| compound | symmetry | functional | result |
|---|---|---|---|
| YNi | Cmcm | r2SCAN | mass density 6.10 g/cm3; energy above the convex hull of competing phases -25 meV/atom; cohesive energy (E_coh) 4.76 eV/atom; N(EF) 0.74 per eV per atom |
| NiAs-type TiAs | P6_3/mmc, #194 | r2SCAN | width of the photon-energy interval showing hyperbolic behaviour 0.00 eV; chroma √(a*² + b*²) 3; lightness L* 73; a* (CIE 1976 L*a*b*) 1; yellowness (b*) 3; plasma energy (minimum over polarisation directions) 2.98 eV |
| La2TeI2 | R-3m | anisotropic Eliashberg theory in PBEsol | Tc obtained by solving the anisotropic Eliashberg equations 0.1 K |
| RaPb2Cl6 | P-3m1, #164 | r²SCAN+rVV10 | mass density 5.20 g/cm3; energy above the convex hull of competing phases 40 meV/atom; cohesive energy (E_coh) 3.68 eV/atom |
| Ba3BiO | Pm-3m | phonons alone in PBEsol, at 300 K | electron λ_mfp(300 K) 6.2 nm |
| Sr2TlN | Cmcm, #63 | r²SCAN, from the optical spectrum | ħω_p (Drude) 2.74 eV |
| NaInBr2 | Cmcm, #63 | r²SCAN+rVV10 | formation enthalpy -1.24 eV/atom |
| YRhGeH2 | P63/mmc | r2SCAN | atomic volume 12.7 Å^3/atom |
| byströmite (MgSb2O6) | - | r2SCAN | mh* along the heaviest direction 1.94 mₑ; VB1–VB2 splitting at the VBM 0.74 eV; smallest vertical gap to the next band up among states near the conduction band edge 1.97 eV; minimum VB1–VB2 splitting over states near the VBM 0.35 eV; energy separation between the CBM and the opposite-spin conduction band edge 0.00 eV; splitting between the spin-up and spin-down valence band maxima 0.00 eV |
| SbSeI | Pnma, #62 | r²SCAN+rVV10 | mh* along the heaviest direction 1.57 mₑ; density of states effective mass of holes mdh 3.59 mₑ; VB1–VB2 splitting at the VBM 0.09 eV; minimum VB1–VB2 splitting over states near the VBM 0.00 eV; average effective mass of the heavier carrier 1.21 mₑ |
| ScZrGe | P4/nmm | PBEsol | formation enthalpy -0.73 eV/atom |
| YBiMoO6 | Pca2_1, #29 | r²SCAN, of the electrons alone, at long wavelengths | optical index n 2.211; birefringence 0.026 |